crystal; symmetry; case; functional; result
AgCRuSc2; #123; -; SevenNet-0 (machine-learned potential); lowest ω_opt(Γ) (< 0 if imaginary) -105.9 cm-1
Ag2LaSi2Sr; #164; -; SevenNet-0 (machine-learned potential); lowest ω_opt(Γ) (< 0 if imaginary) 67.55 cm-1
Au2CaSrZn; #44; -; PET-OMat-S (machine-learned potential); lowest ω_opt(Γ) (< 0 if imaginary) 53.10 cm-1
CHf2N3Zr2; #65; -; GGA-PBEsol; "lowest ω_opt(Γ) (< 0 if imaginary) 116.1 cm-1; electron-phonon coupling parameter 0.526; electronic MFP λe (T = 300 K) 7.693 nm"
In4O8Si; #12; -; MACE-MPA-0 (machine-learned potential); lowest ω_opt(Γ) (< 0 if imaginary) -286.2 cm-1
M-O4TaY; -; at 3 GPa; r²SCAN; lowest ω_opt(Γ) (< 0 if imaginary) 118.2 cm-1
B3 OZn; -; -2.4% uniaxial strain along [001]; r²SCAN; lowest ω_opt(Γ) (< 0 if imaginary) 380.0 cm-1
Ir6TiZr; #123; -; PET-MAD-S 1.6 (machine-learned potential); lowest ω_opt(Γ) (< 0 if imaginary) 107.0 cm-1